Computed values

Q: What does LDA on r2SCAN+rVV10 geometries give for a polar o-phase (Pca21) HfO₂ (111) film with 6 layers of metal ions and vacuum on both sides (polar axis c, with 1 × (OH⁻ added on the positive face and H⁺ added on the negative face), doped with 1 Si for Hf per 45 Å² cell, dopants in the outermost cation layer at the polarization's positive face) (remark: the same calculation in r2SCAN+rVV10 missed its lab check)?
A: The silicon segregation energy ΔE_seg (zero at the film center, negative = more stable) is -1.306 eV per Si.

Task: estimate the HSE result for an Al–Sc defect pair (Al(Zr)–Sc(Zr)) in monoclinic ZrO₂ (charge -1, spin 1/2, about C1 symmetry, nucleus: O with 1 Al at 1.86 Å and 2 Zr at 2.04 to 2.16 Å, 2.66 Å from the atom with the most spin) (remark: this charge is never the stable one).
Answer: integrated p spin density inside the atomic PAW sphere 0.026 electrons

Q: What does r2SCAN+rVV10 give for the band of the Ru-C stretch of CH bonded to two C and Ru (the higher in wavenumber of 2 such; 2 modes per cell) at the reacting site before the step O-H* + O-Ru(EtCp)* → (O)2Ru* + EtCpH (earlier: Ru(EtCp)(dmpd) binds at O-H and loses dmpd as Hdmpd; dmpd = 2,4-dimethylpentadienyl) on a-SiO₂ with 4.1 surface OH sites per nm² (1.5 nm² cell) (remark: one small patch, and a learned potential made the glass; less sure, as it couples to atoms that were held)?
A: The contrib. of named motion to band is 42 %.

Task: estimate the r2SCAN+rVV10 result for the reaction Zn-O + NH3 → Zn-NH2 + H-O of one molecule with one Zn-O bond in a-ZnSnO₃ (at one 1.96 Å bond picked for a low product, with the attacked Zn bonded to 4 O, and the leaving O to 3 Zn and 1 Sn at angles of 98°, 109° and 148° to the bond) (remark: this method missed its lab check on reaction energies; a learned potential made the glass; other bonds change too; the search is unsure in glasses with a metal; the attacked bond doesn't fully break; includes a lasting rearrangement of the glass).
Answer: Gibbs free energy of reaction at 25 °C with each gas at 1 bar 0.75 eV, Gibbs free energy of reaction at 400 °C with each gas at 1 bar 1.40 eV and Gibbs free energy of reaction at 900 °C with each gas at 1 bar 2.22 eV

Q: What does r2SCAN+rVV10 give for the reaction Sn-O + NH3 → Sn-NH2 + H-O of one molecule with one Sn-O bond in a-SnO₂ (at one 2.06 Å bond picked as typical, with the attacked Sn bonded to 5 O, and the leaving O to 3 Sn at angles of 119° and 131° to the bond, in the product) (remark: a learned potential made the glass; other bonds change too)?
A: The d(Sn–O) between the attacked and leaving atoms is 3.01 Å, the internuclear distance r between the attacked tin and the nitrogen of the attacking molecule is 2.27 Å, the distance between the attacking molecule's nitrogen and the transferring hydrogen is 2.23 Å and the distance between the leaving-group oxygen and the transferring hydrogen is 1.03 Å.

Task: estimate the HSE06 ΔSCF result for an O atom (bonded to 3 Hf at 2.03 to 2.14 Å; 2.8 Å from the defect's centre; 7.2 Å into the amorphous HfO2 from the interface) at an O vacancy (charge 0; 6.6 Å into the amorphous HfO2 from the interface) in a stack of HfO2 on Si(001) (remark: atoms' shifts narrowly missed their lab check; one small model of the interface).
Answer: ΔBE (O 1s, same atom, with defect minus without) -0.06 eV

Q: What does G₀W₀@r2SCAN + r2SCAN relaxation energies give for Ta on the In site (Ta(In)) in InAl₃As₄ in P4̄3m, cubic (an ordered alloy) (remark: spin-orbit coupling matters here, and is left out; less sure for a partly filled d or f shell; not converged with the cell's size; not checked against measurements)?
A: The (+1/+2) thermodynamic transition level above the valence band edge is 0.67 eV.

Task: estimate the r2SCAN+rVV10 with PBEsol's Born charges and ε∞ result for the Ruddlesden–Popper (RP) compound Ca₅Sn₄O₁₃ (stress-free, space group Cmc21, the ideal Ruddlesden-Popper cell's axes a ≤ b, single domain at 0 K and fixed strain) (remark: not checked against measurements).
Answer: a-axis static dielectric constant 13.9, static relative permittivity along the b axis 13.9 and c-axis static dielectric constant 15.9

Q: What does r²SCAN give for an O atom (bonded to 1 In and 2 Zn; 3.14 Å from the defect) at an O vacancy with one H 3.6 Å away (charge -1; as H on metal; the missing O was bonded to 1 In and 3 Zn; the metals nearest to the vacant site are In at 2.0 Å, Zn at 2.1 Å, In at 2.4 Å, In at 2.6 Å and Zn at 3.1 Å) in amorphous ternary oxide containing indium and zinc in a mole ratio of 1 to 1 (remark: such values missed their lab check; a learned potential made the glass; it may ionize in a larger cell; metals trap two of the electrons, and in HSE06 such forms are almost never as stable as charge +1)?
A: The ¹⁷O quadrupole coupling constant (C_Q) is 4.04 MHz and the quadrupolar asymmetry is 0.70.

Task: estimate the GGA-PBEsol result for atomic site-swapping disorder in MoSi₂ in I4/mmm, tetragonal (long-range order parameter 0.50, where 1 is ordered and 0 random, begun with parallel moments) (remark: the lattice partly rebuilt itself on relaxing; a cell changed shape, which a film might not allow; relaxed without spin).
Answer: mean absolute local magnetic moment 0.00 μB and max. abs. site magnetic moment 0.00 μB

Q: What does PBEsol on HSE06 geometries give for an Au–Te defect pair (Au(Si)–Te(Si)) in diamond cubic Si in Fd3̄m, cubic (charge 0, spin 1/2, about Cs symmetry, nucleus: Si with 4 Si at 2.34 to 2.36 Å, 5.77 Å from the atom with the most spin, mean of 2 alike)?
A: The local spin population from Voronoi analysis is 0.016 electrons.

Task: estimate the r²SCAN result for a B–Mg defect pair (B(Si)–Mg(Si)) in β-Si₃N₄ (in its lowest form at each charge) (remark: not checked against measurements).
Answer: V_rel (q = 0) 4.8 Å^3

Task: estimate the r²SCAN result for a S–F defect pair (S(Ge)–Fᵢ) in α-Ge (at the measured lattice, charge +1) (remark: such values missed their lab check; one k-point can split like atoms by about 0.3 eV).
Answer: defect-induced change in the 2p binding energy of one germanium atom 6.1 Å from the center of the defect (initial-state model, relative to the perfect crystal) 0.26 eV

Task: estimate the r2SCAN+rVV10 result for a surface O atom (bonded to 3 Al, and to Sn of the adsorbate; 0.1 Å below the adsorbate-free surface's top heavy atom; one of 2 alike) beside intact adsorbed SnCl4 on bare α-Al2O3(0001) (coverage 0.73 per nm²) (remark: partly dissociated, with a bond stretched by over 18%; at best metastable, as a reacted form is lower).
Answer: O-Al bond length (min) 1.81 Å, O-Al bond length (max) 2.00 Å and interatomic distance of the O-Sn bond (substrate to adsorbate) 2.12 Å

Q: What does DD-RSH-CAM give for Ni on the Y site (Ni(Y)) in YAG (Y₃Al₅O₁₂) (remark: a further charge may be stable; the carriers may be the host's own; a charge may not be stable; this method missed its lab check)?
A: The maximum stable charge state is 2 e.

Task: estimate the GGA-PBEsol result for the open step (edge ∥ [112̄]) on the (111) surface (Ti termination) of TiN in Fm3̄m, cubic (unreconstructed, one layer high, from the vicinal (7 11 9) surface with terraces 13.4 Å wide, second lowest-energy edge termination in PBEsol at midway chemical potentials, whose least coordinated atom is Ti with 2 neighbours, stoichiometric, for the N atom with 5 neighbours within 2.53 Å).
Answer: atomic shift from the bulk-truncated position perpendicular to the vicinal plane (positive toward the vacuum) 0.04 Å and mean signed deviation of bond lengths from their bulk values -2.2 %

Task: estimate the r2SCAN+rVV10 result for a freestanding (0001)-oriented film of wurtzite ZnO (P63mc, 7 cation layers thick) (2×2 cell, with 2 × (OH⁻ added on the positive face and H⁺ added on the negative face), doped with 1 Be for Zn per 36 Å² cell, dopants in the middle layers) (remark: not checked against measurements).
Answer: average bond-vector change from doping in cation layer 7, counting from the positively polarized face 0.02 Å

Q: What does r2SCAN on HSE06 geometries give for Al on Hf's site next to Ti on Hf's site in monoclinic HfO2 in P21/c (charge 0, spin 1/2, about C1 symmetry, nucleus: O with 1 Ti at 1.89 Å and 2 Hf at 2.12 to 2.21 Å, 2.65 Å from the atom with the most spin) (remark: a lower, rearranged state exists; in a test radical the isotropic part was over 25% off the all-electron value)?
A: The ¹⁷O hyperfine coupling (Axx + Ayy + Azz)/3 is -12.1 MHz and the ¹⁷O anisotropic hfi parameter (A∥ − a)/2 is -9.33 MHz.

Task: estimate the r2SCAN on HSE06 geometries result for vanadium (V, which isn't a vacancy) on Ge's site in rutile GeO2 in P42/mnm (charge 0, spin 1/2, about D2h symmetry, nucleus: Ge with 6 O at 1.87 to 1.92 Å, 2.89 Å from the atom with the most spin, mean of 2 alike).
Answer: ⁷³Ge quadrupolar coupling constant -17.9 MHz and local spin population from Voronoi analysis 0.011 electrons

Q: What does r2SCAN+rVV10 give for the band of the C-C stretch of CH bonded to two C and Ru (the highest in wavenumber of 5 such; 2 modes per cell) at the reacting site after the step RuCp2 → Ru(C5H5)* + C5H5* on pristine Ru(0001) slab (1.0 nm² cell) (remark: such values missed their lab check in r2SCAN+rVV10; the product may have lower forms)?
A: The intensity-weighted band center in the harmonic approximation is 1370 1/cm and the harmonic frequency ω of the deuterated analog (D for H) is 1338 1/cm.

Q: What does rev-vdW-DF2 give for H atom transfer from adsorbed CH₃N(CH₃)CH₂CH₂N to the Al-terminated Ni₂Al₃(101̄1) surface, leaving CH₃N(CH₂)CH₂CH₂N* (remark: not checked against measurements)?
A: The ΔEr (each adsorbed species calculated separately) is -0.57 eV.

Task: estimate the r2SCAN on r2SCAN+rVV10 geometries result for the reaction Si-N + HBr → Si-Br + H-N of one molecule with one Si-N bond in amorphous SiOCN with 11% H (modelled as Si40O40N18C10H14) (at one 1.74 Å bond picked as typical, with the attacked Si bonded to 3 O and 1 N, and the leaving N to 1 H and 2 Si at angles of 107° and 139° to the bond) (remark: not checked against measurements; the glass is a bond-switching model).
Answer: encounter complex energy relative to the infinitely separated molecule and glass -0.14 eV

Task: estimate the RPBE//rev-vdW-DF2 result for the reaction RhCl(CO)2* → Rh(CO)2* + Cl* on Si-terminated MnP-type RhSi(011) (axes b < a < c) precovered with 7.6 I per nm² (1.58 nm² cell) (remark: the saddle is mainly another motion than the bond's breaking; it binds differently on the clean surface).
Answer: TS energy shift, covered minus clean surface, gas-referenced 3.11 eV

Q: What does r²SCAN give for an In atom (bonded to 6 O; 3.51 Å from the defect) at an O vacancy (charge 0; the missing O was bonded to 2 In and 2 Zn; nearest metals Zn at 1.4 Å, In at 1.8 Å, Zn at 1.9 Å, In at 2.5 Å and In at 3.5 Å) in amorphous In-Ga-Zn-O (In:Ga:Zn = 2:1:3) (remark: such values missed their lab check, which had only other elements; a learned potential made the glass; the sign means little, as η is near 1)?
A: The ¹¹⁵In quadrupolar coupling constant C_Q is -80 MHz and the quadrupolar asymmetry is 0.91.

Task: estimate the r²SCAN result for the substitutional-interstitial Si-O pair (Si on the Mo site) in Mo in Im3̄m, cubic (108-site supercell, 1.73 Å apart, sharing no host neighbours, O beside 5 Mo).
Answer: closest O-Mo contact 2.06 Å

Task: estimate the RPBE//rev-vdW-DF2 result for AlH(CH₃)₂* → AlH(CH₃)* + CH₃* on Cl-precovered, Al-terminated Al₃Ti(110) (10.0 Cl/nm²) (1.4 nm² cell) (remark: the surface itself rearranges; an adsorbed state may be short-lived; the layer has a lower arrangement that the search missed; may include a further rebuilding of the surface; only an estimate, as no saddle converged).
Answer: activation energy from the adsorbed reactant 1.38 eV

Task: estimate the DD-PBE0 on HSE06 geometries result for Au at an interstitial site (Auᵢ) in 4H-SiC in P6₃mc, hexagonal (4H polytype, charge +2, spin 1/2, about Cs symmetry, nucleus: C with 4 Si at 1.88 to 1.89 Å, 2.86 Å from the atom with the most spin).
Answer: carbon-13 contact hyperfine coupling 12.0 MHz, dipolar ¹³C hyperfine coupling constant T (A∥ = a_iso + 2T) 3.96 MHz and local spin population from Voronoi analysis 0.036 electrons

Task: estimate the r2SCAN-D4//PBE0-D3(BJ) result for the gas-phase reaction SiF4(thf) → SiF4 + THF (thf: tetrahydrofuran) (remark: not checked against measurements).
Answer: BDE_298 27.7 kJ mol⁻¹

Q: What does r2SCAN ΔSCF on r2SCAN+rVV10 geometries give for a C atom (in C5H5; bonded to H and 2 C, and to 2 W of the surface) of the adsorbed product of the step CoCp2 → Co(C5H5)* + C5H5* on pristine tungsten (110) substrate (coverage 0.88 per nm²) (remark: not checked against measurements; the product may have lower forms)?
A: The shift in C 1s core ionisation energy (binding energy plus adsorbate-free surface work function) relative to carbon attached to 4 H in CH₄ gas is -1.66 eV, the C 1s binding-energy shift excluding final-state relaxation, with the pre-adsorption surface work function added (reference: C bonded to 4 H in gas-phase CH₄) is 2.65 eV and the final-state (FS) term of the C 1s CLS (ref. C bound to 4 H in CH₄ gas, adsorbate-free surface WF added) is -4.31 eV.

Q: What does PBEsol on r2SCAN+rVV10 geometries give for La/Al co-doped BaTiO₃ perovskite (3 La replacing Ba and 3 Al replacing Ti per 8 f.u.) (one quasi-random cell, stress-free, space group Cm, pseudocubic axes a ≤ b ≤ c) (remark: this method missed its lab check)?
A: The high-frequency dielectric constant along a is 5.72, the optical dielectric constant along the b axis is 5.80 and the ε∞ (E ∥ c) is 5.80.

Task: estimate the optB86b-vdW on r2SCAN geometries result for Zn diffusion via vacancies in NbN in P6̄m2, hexagonal (on N's site, paired with a vacancy of N, rich limits set by the pure elements or spontaneous vacancies, ignoring other compounds) (remark: the same calculation in r2SCAN missed its lab check; diffusion in real samples may be far faster).
Answer: Nb-rich activation energy for diffusion via equilibrium vacancies 4.21 eV and N-rich activation energy for diffusion via equilibrium vacancies 6.88 eV

Q: What does HSE06+D3(BJ) give for an O vacancy with added NH near the interface of amorphous HfO2 on monolayer WSe2 (2.0 Å into the amorphous HfO2 from interface 1) (remark: one site in one model; the passivant doesn't stay bonded at the defect)?
A: The net magnetic moment (spin only) in charge state -2 is 0.00 μB.